Crystal; Space group; Method; Elastic constant C13 [GPa]; Elastic constant C33 [GPa]; Elastic constant C44 [GPa]; Poisson's ratio (Hill average); Longitudinal speed of sound in a polycrystal [km/s]; Transverse speed of sound in a polycrystal [km/s]
CuIn4AlTe8; P-42m; PBEsol; 23.16; 43.00; 21.92; 0.271; 2.948; 1.653
Be3HgZn2Te6; P3m1; PBEsol; 28.15; 118.9; 22.32; 0.281; 3.818; 2.109
Ca3BeN2O; P4/mmm; PBEsol; 48.67; 225.1; 27.30; 0.283; 7.485; 4.118